First-principles data

According to LAK, V$_3$WO$_8$ (space group Cmmm) has a density of states N(E) averaged over approximately E$_F$ ± 0.4 eV of 0.279 states/eV per atom, a spin polarization ratio near the Fermi energy of 99.07 % and a maximum local spin moment of 1.701 μ_B.
According to LDA, Co$_2$Ni$_3$Si$_{10}$ (space group Immm) (+3% strain applied along the [100] axis) (remark: doubtful: the average over energy may be far from the value at the Fermi level itself, and can even change the other way) has a density of states N(E) averaged over approximately E$_F$ ± 0.4 eV of 0.188 states/eV per atom.
At the GFN1-xTB (tight binding) level, TaNbW$_2$Se$_8$ (space group Pmm2) (-2.4% biaxial strain parallel to (010)) shows a density of states N(E) averaged over approximately E$_F$ ± 0.4 eV of 0.508 states/eV per atom, a strain energy of 11.44 meV per atom and an average in-plane stress (tensile positive) of -4.100 GPa.
At the PBE level, TiMoRu$_2$Si$_2$ (space group Pmc2$_1$) shows a density of states N(E) averaged over approximately E$_F$ ± 0.4 eV of 0.724 states/eV per atom.